Simulation summary

* VAsO2Cl in P21/m: r2SCAN+U Bader partial charge averaged over V sites 1.51 e, Bader partial charge averaged over As sites 1.79 e, Bader partial charge averaged over O sites -1.27 e, Bader partial charge averaged over Cl sites -0.75 e
* K₆MgS₄ in No. 186: r2SCAN+rVV10 Bader partial charge averaged over K sites 0.78 e, Bader partial charge averaged over Mg sites 1.65 e, Bader partial charge averaged over S sites -1.59 e
* SnTa(PO₄)₃ in No. 161: r2SCAN Bader partial charge averaged over Sn sites 2.84 e, Bader partial charge averaged over Ta sites 3.18 e, Bader partial charge averaged over P sites 3.93 e, Bader partial charge averaged over O sites -1.48 e
* Zr2MoO4(PO4)2 in Pbcn: r2SCAN Bader partial charge averaged over Zr sites 2.81 e, Bader partial charge averaged over Mo sites 2.80 e, Bader partial charge averaged over P sites 3.92 e, Bader partial charge averaged over O sites -1.36 e